* ZrNbRuC [P-6m2], (11-20) surface, 7.8 Å film: DFT (r2SCAN) vacuum work function 3.52 eV
* Pd2Au3Sn2 [C2/m], (100) surface, 13.8 Å film: vdW-DF3-opt2 vacuum work function 4.73 eV
* La₆P₅S [C2/m], (010) surface plane, 6.3 Å film: HSE03 vacuum work function 3.21 eV
* SnZrHfS₆, bismuth atom occupying a tin lattice site in a sheet, 1 in 4: DFT-PBEsol vacuum work function 6.65 eV
* Nb6Cr7 [R-3m], (10-11) surface, 4.2 Å film: hybrid DFT (HSE06) vacuum work function 3.55 eV
* Ti6Bi2P, (10-10) film, about 12 Å thick (on the ordered crystal's own axes), with Ta for the outermost Ti: DFT (LDA) vacuum work function 4.03 eV
* RuCrMo₂N₄ [P3m1], (11-20) surface plane, 4.2 Å film: r²SCAN+rVV10 vacuum work function 4.30 eV
* Sn₆Ni₄Y [I-42m], (001) surface plane, 9.3 Å film: DFT (r2SCAN) vacuum work function 4.61 eV
* LaRhPdP2 [P4/nmm], (100) surface, 6.3 Å film: hybrid DFT (HSE06) vacuum work function 3.95 eV
* Sn₂InAu₈ [C2/m], (001) surface plane, 19.3 Å film: vdW-DF (remark: doubtful: the cells may differ in a second way, such as a distortion that only some of them made, so their differences needn't come from the stated change) vacuum work function 4.50 eV
* CaLa2Zn [Immm], (001) surface, 18.4 Å film: DFT-PBEsol vacuum work function 2.62 eV
* Sr2Cu6As5 [I4/mmm], (101) surface, 12.4 Å film: TASK (remark: doubtful: the cells may differ in a second way, such as a distortion that only some of them made, so their differences needn't come from the stated change) vacuum work function 3.86 eV